formula, symmetry, theory, remark, formation energy [eV/atom]
AlBF4, I-42m, DFT (r2SCAN), -, -2.44
Ag₂ZnSnSe₃S, Cm, DFT (PBEsol), -, -0.32
ordered Na₁.₅Rb₀.₅AgBi, Pm, hybrid DFT (HSE06), -, -0.32
Ag₃C₃N₃Te₂S, Cm, DFT (r2SCAN), -, 0.31
CoPt₄, I4/m, BLYP, doubtful: it includes the strain energy of another functional's geometry, 0.02
Ga3AlAsP3, Pmm2, hybrid DFT (HSE06), -, -0.54
In₄N₃P, Pm, DFT (r2SCAN), -, -0.06
TiNiSi₄, R3̄m, hybrid DFT (HSE06), doubtful: it includes the strain energy of another functional's geometry, -0.35
Cd4PbS5, I4/mmm, PET-MAD-S 1.6 (machine-learned potential), -, -0.71
SrCa2As2, P-3m1, RPA@r²SCAN, -, -1.32
BaPtAs₂, P2/m, DFT (r2SCAN), -, -0.99
NbCd₃, Pm3̄m, RPA@r²SCAN, -, 0.05
SrAu₂GaSn, I4̄m2, DFT (PBEsol), -, -0.56
GaAl₂BSb₄, Pmm2, r²SCAN+rVV10, -, 0.02
NiZnTe, F4̄3m, MACE-MPA-0 (machine-learned potential), -, -0.19
Na₂InPS₄, I4̄2m, PET-OMat-S (machine-learned potential), -, -0.68